Calculated properties

At the RPBE + defect scattering theory level, Al on Nb's site in Nb3Al (Pm-3n) (remark: not checked against measurements; the lattice has imaginary phonons in one or more functionals) shows a residual resistivity increase per at.% of defects, dilute limit of 20.8 μΩ cm per at.%.
At the RPBE-D3//r²SCAN+rVV10 level, NiCp2 adsorbed on fluorinated monoclinic HfO2(-111), with 18.3 F per nm² (0.76 intact molecules per nm²) (remark: not checked against measurements; the surface is metastable, as it has a lower form; a bond of the surface opens) shows an energy of adsorption, negative when adsorption is favorable of -0.52 eV.
At the r²SCAN+rVV10 level, an unsupported (001) nanosheet comprising 8 cationic layers of orthorhombic Pca21-ZrO2 (P ∥ c, 2 H2O(ads) per face and 1 H⁺ transferred (+ face → − face) per 27 Å² cell) (remark: not checked against measurements) shows a fraction of the bulk polar displacement present at the slab centre, along the bulk polar direction of 108 %, a modulus of the in-plane polar displacement u_IP (cations relative to anions, slab centre) of 0.003 Å and a cation off-centring towards the positive face, measured relative to the anions at the film centre of 0.312 Å.
According to LC-ωPBE-D3(BJ)/SMD//B3LYP-D4 with no outer waters, the aqueous conversion of [Ca(C2O4)(H2O)6] (dodecahedral, singlet, ligand bound by 2 carboxyl O) to [Ca(C2O4)(H2O)5] (pentagonal bipyramidal, singlet, ligand bound by 2 carboxyl O) (balanced by liquid water; ligand, in any protonation state: oxalate) (remark: not checked against measurements) has a standard Gibbs energy change at 25 °C of -13.7 kJ/mol.
At the r2SCAN meta-GGA level, the P-H pair (P_Si–H_i) in beta-Si3N4 (N↑ − N↓ equivalent to 0 μB at q = 0 and 1 μB at q = -1) (remark: it has rearranged away from the named sites; one charge is never the lowest (negative U); such values missed their lab check) shows an E_rel (q = 0, from the q = -1 geometry) of 1.92 eV, a Huang–Rhys factor in charge state 0, starting from the geometry of charge state -1 of 29, an accepting-mode phonon energy ħΩ for charge state 0, along the 0/-1 configuration coordinate of 63 meV, an accepting-mode phonon energy ħΩ for charge state -1, along the 0/-1 configuration coordinate of 36 meV and a photoluminescence linewidth at 0 K for recombination of a valence-band hole with the defect in charge state -1 of 0.60 eV.
According to B3LYP-D4/C-PCM with no outer waters, the [Ru(NO2)(H2O)5]2+ cation in aqueous media (octahedral, doublet, ligand bound by 1 N; ligand, in any protonation state: nitrite) has a max. harmonic vib. freq. of 3794 1/cm.
According to r²SCAN+rVV10, the etch step (*CH2)2(*O)SiF + HCl(g) → (*CH2)(*O)SiClF + *CH3 (HCl breaking the Si-C back bond; CH2 in place of two of the site's O neighbours) on OH-terminated α-cristobalite SiO2(101) (4.9 single silanols/nm²) (1.63 nm² surface cell) has a Si-Cl distance of the newly formed bond in the product of 2.06 Å and a C-H distance of the newly formed bond in the product of 1.08 Å.
At the rev-vdW-DF2 level, the band of the antisymmetric deformation of CH3 bonded to C (mixed with the antisymmetric deformation of CH3 bonded to N; scissor of CH2 bonded to C and N; 8 modes per cell) at the reacting site after the step Hf(NEtMe)4 → Hf(NEtMe)3* + NEtMe* on Si(100)-p(2×2) (clean, buckled dimers) (cell area 1.2 nm²) (remark: not checked against measurements; the product may have lower forms) shows a surface-normal component of the infrared intensity per cell of 1.5 km/mol.
According to r²SCAN+rVV10, the reaction AlH3(NMe3) → AlH2(NMe3)* + H* (AlH3(NMe3) = trihydrido(trimethylamine)aluminium) on bare Cu(111) (0.88 nm² cell) (remark: not checked against measurements) has a ΔE_rxn (separated reactants → adsorbed products, surface annealed) of -2.16 eV.
According to ωB97X-D3(BJ), the gas-phase oxidative addition Rh(C2H4)2(acac) + H2 → RhH2(C2H4)2(acac) (acac: acetylacetonate) has an entropy of the singlet transition state relative to the separated reactants at 298 K and 1 bar of -106.2 J/(mol K) and a ZPE contribution to ΔH‡ relative to the separated reactants on the singlet surface of 10.9 kJ/mol.
At the r²SCAN on r²SCAN+rVV10 geometries level, a surface Ru atom (bonded to H and 9 Ru; level with the adsorbate-free surface's top heavy atom) beside the adsorbed product of the step SiMe3* → SiMe2* + Me* (earlier: SiMe3(NMe2) dissociates at its bond to NMe2) on bare Ru(0001) (coverage 0.99 per nm²) (remark: the product may have lower forms) shows a net Bader charge of the ruthenium atom in the ground state of -0.01 e and a Bader atomic charge q(Ru) in the core-hole final state, hole charge counted of -0.28 e.
At the harmonic transition-state theory on optB88-vdW//rev-vdW-DF2 level, the reaction Si2H6* + Br* → SiH3SiH2* + HBr* on Si-terminated C54-TiSi2(111) precovered with 8.8 Br per nm² (1.36 nm² cell) (remark: the same calculation in rev-vdW-DF2 missed its lab check on clean surfaces' barriers; the surface itself rearranges; an adsorbed state may be short-lived; the layer rearranges into a higher form than its reference, and a lower one may exist; the layer has a lower arrangement that the search missed; the barrier may be too high, as the path starts above the reactants' lowest state; the layer rearranges into a lower form than its reference; the search may have missed a lower arrangement of the layer; may include a further rebuilding of the surface; the layer is metastable) shows a log10 of the reverse rate coefficient in s⁻¹ per surface site at 300 °C, for unit coverages of the reacting species of 5.7.
According to rev-vdW-DF2, *CH3CHC(O)CHCHCHCH → *CH3CHC(O)CHCHCHC + *H over Ir(111) (remark: not checked against measurements) has a reaction energy with each species adsorbed separately of 0.02 eV.
At the B3LYP-D4/C-PCM level, the intermediate in the aqueous cleavage of the Si-Si bond of SiH2(OH)-SiH2CH3 (a cluster model of carbon-doped silicon) by HF (3 further explicit waters, etchant at 1 mol/L, associative path; at this point: adduct) shows a r(Si–Si_leaving) of 2.360 Å, a Si–F bond distance (new bond) of 1.899 Å and an angle of the new bond relative to the bond to the leaving group of 85 deg.
At the HSE06 on r²SCAN geometries level, a Ga atom (bonded to 4 O; 4.00 Å from the defect) at an O vacancy (charge +2; the missing O was bonded to 1 Ga and 3 Zn; nearest metals Zn at 2.2 Å, Ga at 2.5 Å, Zn at 2.6 Å, Zn at 2.7 Å and Zn at 3.4 Å) in amorphous InGaZnO_x (In/Ga/Zn molar ratio 1/3/6) (remark: such values missed their lab check; a learned potential made the glass) shows a ⁷¹Ga C_Q of 26.2 MHz.
At the HISS level, a V_O filled by two H in amorphous In-Ga-O, In:Ga = 1:1 (remark: a learned potential made the glass; not checked against measurements; a larger cell would probably lower r2SCAN's barrier at some sites) shows a scatter across sites (one standard deviation) of the lowest single-hop barrier to association of two cation-bound H atoms into H2 in charge state 0 of 0.18 eV.
According to ωB97X-D3(BJ), gaseous Se(iPr)Cl⁺ (doublet, cation of: chloro(isopropyl)selenium) has a charge on the Se atom from Hirshfeld population analysis (HPA) of 0.56 e, a net Hirshfeld charge on the isopropyl fragment of 0.27 e, a charge on the Cl atom from Hirshfeld population analysis (HPA) of 0.16 e, a Hirshfeld spin density on Se of 0.74, a Hirshfeld spin population on the isopropyl ligand of 0.07 and a Hirshfeld spin density on Cl of 0.18.
According to transition-state theory on r²SCAN+rVV10, the ligand transfer F* + AlCl(CH3)2 → Cl* + AlF(CH3)2, which hands Cl to a top Zn atom (originally bonded to 4 F and 1 O; already with 1 Cl in place of as many F) on fluorinated hexagonal wurtzite (P6_3mc) ZnO(10-10) with 11.9 F/nm² (1.34 nm² surface cell) (remark: this method missed its lab check on barriers; a higher saddle may lie on the way; a lower path may exist; the products lie above the transition state; the surface is metastable, as it has a lower form) has a log10(k/s⁻¹) from the adsorbed state at 150 °C of 10.9, a log10(k/s⁻¹) from the adsorbed state at 250 °C of 11.3 and a log10(k/s⁻¹) from the adsorbed state at 350 °C of 11.5.
At the PBEsol ΔSCF on r²SCAN+rVV10 geometries level, a Mo atom (in Cl2HMoO; bonded to O, H and 2 Cl, and to Ge of the surface) of reacted MoO2Cl2 (split into Cl2HMoO (with H from the slab, on Ge) and O (on Si)) on (2×1)-reconstructed Si0.5Ge0.5(100) with each dimer atom capped by a single H (θ = 0.82 nm⁻²) (remark: its lab check passed, but had no case like this; one random arrangement of the alloy; its calibration, in a metal, may not carry over; other products may be lower; less sure, as electrons probably drifted into a level that the hole pulls down; less sure for a transition metal in a compound) shows a Mo 3d5/2 BE (vs. E_vac of the adsorbate-free surface, one-point calibration to experiment) of 234.79 eV.
According to r²SCAN+rVV10//rev-vdW-DF2, adsorbed Co(CH2CHCH)(CO)3 on Al/Co-terminated CoAl(110) (remark: the same calculation in rev-vdW-DF2 missed its lab check; the energy of spin polarization is rev-vdW-DF2's; the program warned about an electronic state; some starts fell apart, so it may be short-lived; the slab's lower magnetic state isn't used) has a formation energy w.r.t. Co(s) + CH4(g) + H2O(g) + H2(g) of 7.10 eV.
At the a collision-limit estimate on ωB97M(2)//PBE0-D3(BJ) level, the gas-phase reaction IrCp(C2H4)(CO) → IrCp(CO) + C2H4 (remark: not checked against measurements; a ground state's spin is unsure) shows a log10 of the upper-bound first-order rate constant (s⁻¹) in the high-pressure limit at 200 °C of -10.7, a log10 of the upper-bound first-order rate constant (s⁻¹) in the high-pressure limit at 300 °C of -5.5 and a log10 of the upper-bound first-order rate constant (s⁻¹) in the high-pressure limit at 400 °C of -1.8.
At the r2SCAN meta-GGA level, an In atom (bonded to 5 O; 3.73 Å from the defect) at an O vacancy holding one H (charge +1; as H on metal; the missing O was bonded to 2 In and 2 Ga; nearest metals Ga at 1.8 Å, Ga at 2.0 Å, In at 2.3 Å, In at 2.4 Å and Ga at 3.4 Å) in amorphous InGaZnO_x (In/Ga/Zn molar ratio 4/1/1) (remark: not checked against measurements; a learned potential made the glass; without the cell's charged background, about 0.2 eV higher per unit of positive charge; with the core hole its sign may differ) shows an initial-state contribution to the In 1s binding energy shift from the average over In atoms in the defect-free film of 0.01 eV and an initial-state In 1s core-level binding energy shift relative to the same atom in the defect-free structure of 0.04 eV.
According to r2SCAN meta-GGA, the fcc Ir(111) / about 10 Å of melt-quenched W2C / fcc Ir(111) junction (mean of 3 small samples, listed from the bottom up, close-packed rows parallel, the two leads aligned) (remark: this method missed its lab check; a learned potential made the glass) has a W_sep (rigid) at the weakest rigid cut of 4.16 J/m^2 and a relaxed work of separation at the weakest rigid cut of 3.95 J/m^2.
At the r2SCAN meta-GGA level, Pt in solid solution in NiAl (Pm-3m) (chemical potentials bounded by the elemental phases or spontaneous vacancy formation, competing compounds not considered) (remark: this method missed its lab check; this route is in doubt) shows an equilibrium activation energy Q for diffusion via Al vacancies in the Ni-rich limit, measured from its lowest-energy site of 2.98 eV and an Al-rich equilibrium activation enthalpy of diffusion via V_Al, with its most stable site as the zero of energy of 6.14 eV.